Calculated properties

When iodine incorporated at one Al lattice site 1.1 Å beneath the Al3Ta(110) surface (Al-terminated) (I does not stay on-site when relaxed) is calculated with r²SCAN+rVV10 on rescaled rev-vdW-DF2 geometries (remark: the same calculation in rev-vdW-DF2 missed its lab check on pure metals; metastable, as the impurity lies lower away from the site), the substitution energy (I taken from gaseous HI minus ½ H2, Al returned to solid Al) is 1.90 eV and the segregation energy (from the like site 4.0 Å deep, negative if this site is favored) is -3.05 eV. We ran RPBE on rescaled r²SCAN geometries on a freestanding 2.23-nm-thick (110)-oriented thin film of cubic molybdenum (Im-3m, No. 229) (at 300 K, for charge transport in the [001] direction in a slab of 10 atomic planes) (remark: not checked against measurements) and found that its ballistic conductance per width is 37.0 G₀/nm, its ballistic conductance per cross-sectional area is 1.28 ×10¹⁵ S/m², its ratio to the bulk's ballistic conductance per area is 1.02 and its ratio to the bulk's conductivity (at the same constant relaxation time) is 0.890. When the reaction O-H* + HfCp(OMe)3 → O-Hf(C5H5)(OMe)2* + MeOH (HfCp(OMe)3 = (cyclopentadienyl)trimethoxohafnium) on methyl-functionalized amorphous SiO2 (model of SiOCH) with 2.8 Si-CH3/nm² and 1.4 OH/nm² (surface cell area 1.45 nm²) is calculated with r²SCAN+rVV10 (remark: this method missed its lab check on barriers; one patch of a glass that a learned potential made; the slab may have a lower form), the activation barrier (from the adsorbed state) is 0.29 eV and the transition-state energy (relative to the separated reactants) is -0.84 eV. We ran r²SCAN-D4//PBE0-D3(BJ) on the gas-phase reaction RuCp(SiH3)(CO)2 → RuCp(SiH3)(CO) + CO (remark: this method missed its lab check) and found that its bond dissociation enthalpy at 298 K is 212.1 kJ/mol. When monolayer H-terminated Si(110) (one H per top Si atom) after adsorbing 4.8 HF molecules per nm² (1.25 nm² supercell) is calculated with r²SCAN+rVV10 (remark: a rebuilt layer, which a real surface needn't reach; this method missed its lab check on level shifts), the highest occupied level of the slab's upper half (relative to vacuum) is -6.06 eV and the lowest unoccupied level of the slab's upper half (relative to vacuum) is -4.13 eV. When a wurtzite Al0.67Sc0.33N(0001) film sandwiched between Ti-terminated TiN(111) electrodes under short-circuit conditions (12 cation layers thick, ordered alloy with zigzag minority-cation chains, rocksalt TiN strained to match the film, abrupt interfaces, single domain, layers numbered from the interface the polarization points away from) is calculated with r²SCAN+rVV10 (remark: not checked against measurements; the electrode is strained by up to 5.6%), the out-of-plane polar cation-anion offset in cation plane 1 is 0.62 Å, the out-of-plane polar cation-anion offset in cation plane 2 is 0.52 Å, the out-of-plane polar cation-anion offset in cation plane 3 is 0.52 Å, the out-of-plane polar cation-anion offset in cation plane 4 is 0.53 Å, the out-of-plane polar cation-anion offset in cation plane 5 is 0.53 Å and the out-of-plane polar cation-anion offset in cation plane 6 is 0.53 Å. We ran r²SCAN+rVV10 on a free-standing (011) film of 8 cation layers cut from monoclinic (P21/c) ZrO2 (with 1 × (O replaced by 2 F) on each face per 38 Å² cell) (remark: not checked against measurements; the k-mesh can miss a band edge) and found that its electron affinity (from the bulk band edge, mean of both faces) is 4.07 eV. When the [La(C5H7O2)(H2O)7]²⁺ complex in water (tricapped trigonal prismatic, singlet, ligand bound by 2 carbonyl O; ligand, in any protonation state: acetylacetonate) is calculated with B3LYP-D4/C-PCM with no outer waters, the O-H bond length of the most positive H is 0.970 Å, the zero-point energy is 722.2 kJ/mol and the coordination number of La is 9. When gaseous TiCpF⁻ (anion of: (cyclopentadienyl)fluorotitanium) is calculated with ωB97M-V//ωB97X-D3(BJ) (remark: a ground state's spin is unsure), the ground-state spin multiplicity is 4. We ran PBE0-D3(BJ)//ωB97X-D3(BJ) on the gas-phase dissociative electron attachment e⁻ + TaCl2I → TaCl2⁻ + I (remark: not checked against measurements; a ground state's spin is unsure) and found that its thermochemical threshold energy at 0 K is 2.00 eV. When GeCl4 adsorbed on non-crystalline Si3N4 with 4.3 surface NH2 and 4.3 surface NH per square nanometer (surface cell area 1.16 nm²) is calculated with r²SCAN+rVV10 (remark: includes a surface proton's move; one patch of a glass that a learned potential made; the slab has a lower form), the change in the cell's dipole moment on adsorption (positive if its positive end points outward) is -1.14 e Å, the zero-point correction to the adsorption energy is 0.08 eV and the harmonic entropy of adsorption (250 °C, 1 bar) is -172 J/(mol K). When a Ga atom (neighbours O at 1.85, 1.88 and 1.92 Å; H at 1.56 Å; nearest metal Zn at 2.88 Å; 1.56 Å from the defect) at interstitial H (charge -1; as H on metal; nearest metals Ga at 1.6 Å, Zn at 2.1 Å, In at 2.7 Å, Zn at 3.2 Å and Ga at 3.3 Å) in amorphous phase of In-Ga-Zn-O with 1:3:6 cation stoichiometry is calculated with LAK on r²SCAN geometries (remark: such values missed their lab check; a learned potential made the glass; usually not the lowest form at this charge; includes a lasting rearrangement of the glass), the quadrupole coupling C_Q of ⁷¹Ga is -23.0 MHz and the field-gradient asymmetry η is 0.26. We ran HSE on carbon-vacancy-assisted migration of carbon-site gallium in diamond (carbon) (path: the lowest for long-range travel, charge -2) (remark: depends on the cell's size; the same calculation in r2SCAN missed its lab check) and found that its lowest principal value of the saddle's elastic dipole less the ground state's orientation average (positive if it expands the crystal) is -21.0 eV, its middle principal value of the saddle's elastic dipole less the ground state's orientation average (positive if it expands the crystal) is 17.6 eV and its highest principal value of the saddle's elastic dipole less the ground state's orientation average (positive if it expands the crystal) is 48.6 eV. We ran HSE on interstitial zinc in hexagonal lanthana (P-3m1, No. 164) (in the most stable geometry along its diffusion pathway) (remark: not checked against measurements) and found that its lowest principal value of the elastic dipole (positive if it expands the crystal) (charge 0) is 7.7 eV, its middle principal value of the elastic dipole (positive if it expands the crystal) (charge 0) is 11.7 eV and its highest principal value of the elastic dipole (positive if it expands the crystal) (charge 0) is 13.5 eV. We ran PBE0-D3(BJ)//ωB97X-D3(BJ) on the gas-phase dissociative ionization e⁻ + PtMe3 → PtMe2 + CH3⁺ + 2 e⁻ (remark: not checked against measurements) and found that its thermochemical threshold energy at 0 K is 11.30 eV. When the gas-phase reaction CH2F2 → CH2F + F is calculated with a collision-limit estimate on ωB97M-V//PBE0-D3(BJ) (remark: not checked against measurements), the log10 of an upper bound on the high-pressure rate constant in s⁻¹ (200 °C) is -37.3, the log10 of an upper bound on the high-pressure rate constant in s⁻¹ (300 °C) is -27.7 and the log10 of an upper bound on the high-pressure rate constant in s⁻¹ (400 °C) is -20.9. When a Zn atom (bonded to 4 O at 1.92 to 2.04 Å) in a-InGaZnO4 (defect-free, melt-quenched sample 3) is calculated with r²SCAN (remark: such values missed their lab check; a learned potential made the glass), the quadrupole coupling C_Q of ⁶⁷Zn is 17.7 MHz and the field-gradient asymmetry η is 0.20. When the gas-phase ligand exchange SiH(N(CH3)2)3 + AlH3 → SiH2(N(CH3)2)2 + AlH2(N(CH3)2) is calculated with ωB97X-D3(BJ), the activation entropy at 298 K and 1 bar (from separated reactants, singlet path) is -186.8 J/(mol K) and the zero-point contribution to the activation enthalpy (from separated reactants, singlet path) is 21.2 kJ/mol. We ran rev-vdW-DF2//r²SCAN+rVV10 on bis(ethylbenzene)molybdenum adsorbed on a full inhibitor layer of bis(dimethylamino)dimethylsilane (bound by SiMe2(NMe2)2 + H* → SiC4H12N* + C2H7N; 1.8 per nm²), less one molecule per cell, on a-Al2O3 with an OH site density of 7.2 sites/nm² (surface cell area 1.11 nm²) (remark: not checked against measurements; crowded by its periodic images; one patch of a glass that a learned potential made; the slab has a lower form) and found that its molecular adsorption energy (negative if bound) is -1.16 eV. When gold at the hafnium position in triclinic HZO (P-1, No. 2) (alloy with an ordered atomic arrangement) is calculated with r²SCAN with HSE06 band edges, the highest stable charge is 1 e and the lowest stable charge is -3 e. When a surface Ir atom (bonded to 9 Ir, and to C of the adsorbate; 0.1 Å above the adsorbate-free surface's top heavy atom) beside intact adsorbed CH3 on bare Ir(111) (coverage 0.98 per nm²) is calculated with RPBE ΔSCF on r²SCAN+rVV10 geometries, the core-level Ir 4f7/2 binding energy (from the Fermi level, calibrated to one measured line) is 60.50 eV and the core-level Ir 4f7/2 binding-energy shift (relative to the substrate's own line) is -0.31 eV. When Sn in place of one Ru atom in the top plane of the Ru(0001) surface is calculated with RPBE on rescaled rev-vdW-DF2 geometries (remark: the same calculation in rev-vdW-DF2 missed its lab check on pure metals), the substitution energy (Sn taken from solid α-Sn, Ru returned to solid Ru) is -1.58 eV and the segregation energy (from the like site 4.2 Å deep, negative if this site is favored) is -2.41 eV. When an O atom (bonded to 1 In and 2 Ga at 1.84 to 2.09 Å) in amorphous phase of In-Ga-Zn-O with 2:2:1 cation stoichiometry (defect-free, melt-quenched sample 2) is calculated with r²SCAN with semicore states (remark: such values missed their lab check; a learned potential made the glass), the quadrupole coupling C_Q of ¹⁷O is 6.12 MHz. We ran r²SCAN+rVV10 on monoclinic HfO2, space group P21/c, doped with iron (18.8% of cation sites) and containing 4.69% compensating oxygen vacancies (zero pressure, one Hf26Fe6O61 SQS) (remark: not checked against measurements; an electronic state is unsure) and found that its mean optical permittivity is 4.82.